First-principles data

Calculations on monoclinic Nb₂Sr₂O₇ [P2₁] with HSE06 yield a computed least direct gap of 4.30 eV. In experiments on Nb2Sr2O7 (layered perovskite, Cmc21), the band gap is 3.9 eV.